Simulation summary

At the SevenNet-l3i5 (machine-learned potential) level, SnSiGe2 (space group P-4m2) (under biaxial strain of -0.75% in the (100) plane) shows a strain energy of 0.904 meV per atom and a mean in-plane normal stress in the tension-positive convention of -0.770 GPa.
At the LDA level, Ga2InAsSb2 (space group I-4m2) (+1% strain along [100], no Poisson relaxation) shows a strain energy of 0.824 meV per atom and a longitudinal stress in uniaxial tension (+) or compression (−) of 0.968 GPa.